Ag2NaK3Sb2 (No. 6) | r²SCAN+rVV10 | mean Bader charge (K) 0.74 e | mean Bader charge (Na) 0.81 e | mean Bader charge (Ag) -0.34 e | mean Bader charge (Sb) -1.18 e
NiPt (P4/nmm) | r2SCAN | mean Bader charge (Ni) 0.24 e | mean Bader charge (Pt) -0.24 e
CuZnPtO4 (Imma) | r²SCAN+U | mean Bader charge (Cu) 1.22 e | mean Bader charge (Zn) 1.34 e | mean Bader charge (Pt) 1.61 e | mean Bader charge (O) -1.04 e
MoScAc2O6 (No. 14) | r²SCAN+U | mean Bader charge (Sc) 2.06 e | mean Bader charge (Ac) 2.26 e | mean Bader charge (Mo) 1.91 e | mean Bader charge (O) -1.42 e